Simulation summary

α-AlF3 in R-3c, interstitial C; DD-RSH-CAM; shortest C–F bond length, q = +2 1.31 angstrom; shortest C–F bond length, q = +1 1.19 angstrom; shortest C–F bond length, q = 0 1.28 angstrom; shortest C–F bond length, q = -1 1.39 angstrom; shortest C–F bond length, q = -2 1.70 angstrom
sellaite (magnesium difluoride), point defect C_F; r2SCAN meta-GGA (remark: this charge state isn't settled); shortest C–F bond length, q = +5 1.30 angstrom; displacement of C from the lattice site in charge state +5 1.98 angstrom; shortest C–F bond length, q = +3 1.33 angstrom; displacement of C from the lattice site in charge state +3 1.42 angstrom; shortest C–Mg bond length, q = -2 2.07 angstrom; displacement of C from the lattice site in charge state -2 0.91 angstrom